Computed values

compound & symmetry & functional & result \\
\hline
Al2GeTe & I-42d & DFT-r2SCAN & γ$_{min}$ for Γ-point modes with ω > 50 cm⁻¹ -1.35; Gruneisen parameter of the highest-frequency Gamma-point phonon 1.13; pressure coefficient dν/dP of the highest optical mode at Γ 7.46 cm⁻¹ per GPa; ω$_{max}$(Γ) without LO-TO splitting 387 1/cm; pressure coefficient of the highest-frequency Raman mode 7.46 cm⁻¹ per GPa; bulk modulus from hydrostatic compression 58 GPa \\
zirconium nickel silicide ZrNi$_{2}$Si$_{2}$ & I4/mmm & DFT-r2SCAN & γ$_{min}$ for Γ-point modes with ω > 50 cm⁻¹ 1.52; Gruneisen parameter of the highest-frequency Gamma-point phonon 1.89; pressure coefficient dν/dP of the highest optical mode at Γ 5.09 cm⁻¹ per GPa; ω$_{max}$(Γ) without LO-TO splitting 493 1/cm; pressure coefficient of the highest-frequency Raman mode 5.09 cm⁻¹ per GPa; bulk modulus from hydrostatic compression 183 GPa \\
silver aluminum sulfide AgAl$_{5}$S$_{8}$ & F-43m & DFT-r2SCAN & γ$_{min}$ for Γ-point modes with ω > 50 cm⁻¹ 0.52; Gruneisen parameter of the highest-frequency Gamma-point phonon 1.35; pressure coefficient dν/dP of the highest optical mode at Γ 6.93 cm⁻¹ per GPa; ω$_{max}$(Γ) without LO-TO splitting 471 1/cm; pressure coefficient of the highest-frequency Raman mode 6.93 cm⁻¹ per GPa; bulk modulus from hydrostatic compression 92 GPa \\
barium aluminum germanide Ba$_{2}$AlGe$_{2}$ & Ibam & DFT-r2SCAN & γ$_{min}$ for Γ-point modes with ω > 50 cm⁻¹ 0.41; Gruneisen parameter of the highest-frequency Gamma-point phonon 0.83; pressure coefficient dν/dP of the highest optical mode at Γ 6.90 cm⁻¹ per GPa; ω$_{max}$(Γ) without LO-TO splitting 284 1/cm; pressure coefficient of the highest-frequency Raman mode 9.14 cm⁻¹ per GPa; bulk modulus from hydrostatic compression 34 GPa \\
thulium yttrium oxide TmY$_{15}$O$_{24}$ & C2 & DFT-r2SCAN & γ$_{min}$ for Γ-point modes with ω > 50 cm⁻¹ -0.74; Gruneisen parameter of the highest-frequency Gamma-point phonon 1.33; pressure coefficient dν/dP of the highest optical mode at Γ 5.26 cm⁻¹ per GPa; ω$_{max}$(Γ) without LO-TO splitting 594 1/cm; ∂ω/∂P (highest-energy Raman-active phonon) 5.26 cm⁻¹ per GPa; bulk modulus from hydrostatic compression 150 GPa \\
molybdenum silicide Mo$_{2}$Si & I4/mcm & DFT-r2SCAN & γ$_{min}$ for Γ-point modes with ω > 50 cm⁻¹ 1.24; Gruneisen parameter of the highest-frequency Gamma-point phonon 1.90; pressure coefficient dν/dP of the highest optical mode at Γ 3.49 cm⁻¹ per GPa; ω$_{max}$(Γ) without LO-TO splitting 475 1/cm; pressure coefficient of the highest-frequency Raman mode 2.55 cm⁻¹ per GPa; bulk modulus from hydrostatic compression 259 GPa \\
cobalt indium silicide CoIn$_{2}$Si$_{2}$ & C2/m & DFT-r2SCAN & γ$_{min}$ for Γ-point modes with ω > 50 cm⁻¹ -0.43; Gruneisen parameter of the highest-frequency Gamma-point phonon 0.59; pressure coefficient dν/dP of the highest optical mode at Γ 2.69 cm⁻¹ per GPa; ω$_{max}$(Γ) without LO-TO splitting 375 1/cm; pressure coefficient of the highest-frequency Raman mode 2.69 cm⁻¹ per GPa; bulk modulus from hydrostatic compression 83 GPa \\
barium nickel silicide BaNi$_{2}$Si$_{2}$ & I4/mmm & DFT-r2SCAN & γ$_{min}$ for Γ-point modes with ω > 50 cm⁻¹ -0.11; Gruneisen parameter of the highest-frequency Gamma-point phonon 0.78; pressure coefficient dν/dP of the highest optical mode at Γ 4.46 cm⁻¹ per GPa; ω$_{max}$(Γ) without LO-TO splitting 371 1/cm; pressure coefficient of the highest-frequency Raman mode 4.46 cm⁻¹ per GPa; bulk modulus from hydrostatic compression 65 GPa \\
Ag$_{2}$SiP$_{2}$ & I-42d & DFT-r2SCAN & γ$_{min}$ for Γ-point modes with ω > 50 cm⁻¹ 0.44; Gruneisen parameter of the highest-frequency Gamma-point phonon 1.43; pressure coefficient dν/dP of the highest optical mode at Γ 7.75 cm⁻¹ per GPa; ω$_{max}$(Γ) without LO-TO splitting 510 1/cm; pressure coefficient of the highest-frequency Raman mode 7.75 cm⁻¹ per GPa; bulk modulus from hydrostatic compression 94 GPa \\
LuRu2Si2 & I4/mmm & DFT-r2SCAN & γ$_{min}$ for Γ-point modes with ω > 50 cm⁻¹ 0.70; Gruneisen parameter of the highest-frequency Gamma-point phonon 2.43; pressure coefficient dν/dP of the highest optical mode at Γ 6.15 cm⁻¹ per GPa; ω$_{max}$(Γ) without LO-TO splitting 431 1/cm; pressure coefficient of the highest-frequency Raman mode 6.15 cm⁻¹ per GPa; bulk modulus from hydrostatic compression 170 GPa \\
CuGe$_{2}$As$_{3}$ & Cc & DFT-r2SCAN & γ$_{min}$ for Γ-point modes with ω > 50 cm⁻¹ -1.12; Gruneisen parameter of the highest-frequency Gamma-point phonon 1.32; pressure coefficient dν/dP of the highest optical mode at Γ 5.06 cm⁻¹ per GPa; ω$_{max}$(Γ) without LO-TO splitting 277 1/cm; pressure coefficient of the highest-frequency Raman mode 5.06 cm⁻¹ per GPa; bulk modulus from hydrostatic compression 72 GPa \\
molybdenum gallium germanide MoGaGe & P3$_{2}$12 & DFT-r2SCAN & γ$_{min}$ for Γ-point modes with ω > 50 cm⁻¹ 0.46; Gruneisen parameter of the highest-frequency Gamma-point phonon 1.73; pressure coefficient dν/dP of the highest optical mode at Γ 2.68 cm⁻¹ per GPa; ω$_{max}$(Γ) without LO-TO splitting 268 1/cm; pressure coefficient of the highest-frequency Raman mode 2.55 cm⁻¹ per GPa; bulk modulus from hydrostatic compression 173 GPa \\
Pr$_{2}$O$_{2}$(CO$_{3}$) & Fmm2 & DFT-r2SCAN & γ$_{min}$ for Γ-point modes with ω > 50 cm⁻¹ 0.02; Gruneisen parameter of the highest-frequency Gamma-point phonon 0.25; pressure coefficient dν/dP of the highest optical mode at Γ 3.69 cm⁻¹ per GPa; ω$_{max}$(Γ) without LO-TO splitting 1474 1/cm; ∂ω/∂P (highest-energy Raman-active phonon) 3.69 cm⁻¹ per GPa; bulk modulus from hydrostatic compression 99 GPa \\
calcium scandium silicide Ca$_{3}$ScSi$_{8}$ & P-4m2 & DFT-r2SCAN & γ$_{min}$ for Γ-point modes with ω > 50 cm⁻¹ -0.53; Gruneisen parameter of the highest-frequency Gamma-point phonon 1.00; pressure coefficient dν/dP of the highest optical mode at Γ 7.71 cm⁻¹ per GPa; ω$_{max}$(Γ) without LO-TO splitting 528 1/cm; pressure coefficient of the highest-frequency Raman mode 7.71 cm⁻¹ per GPa; bulk modulus from hydrostatic compression 68 GPa \\
yttrium nickel aluminum silicide Y$_{2}$Ni$_{4}$AlSi$_{3}$ & P-4m2 & DFT-r2SCAN & γ$_{min}$ for Γ-point modes with ω > 50 cm⁻¹ 1.42; Gruneisen parameter of the highest-frequency Gamma-point phonon 1.98; pressure coefficient dν/dP of the highest optical mode at Γ 4.92 cm⁻¹ per GPa; ω$_{max}$(Γ) without LO-TO splitting 360 1/cm; pressure coefficient of the highest-frequency Raman mode 4.92 cm⁻¹ per GPa; bulk modulus from hydrostatic compression 145 GPa \\
InGeTe & R-3m & r2SCAN+rVV10 & γ$_{min}$ for Γ-point modes with ω > 50 cm⁻¹ 0.40; Gruneisen parameter of the highest-frequency Gamma-point phonon 0.40; pressure coefficient of the highest-frequency Raman mode 3.71 cm⁻¹ per GPa; pressure coefficient dν/dP of the highest optical mode at Γ 3.71 cm⁻¹ per GPa; ω$_{max}$(Γ) without LO-TO splitting 255 1/cm; bulk modulus from hydrostatic compression 28 GPa \\